formula, symmetry, theory, γ_surf [J m⁻²]
Li4Pt3Si (11-20) surface, R32, DFT-r2SCAN, 1.04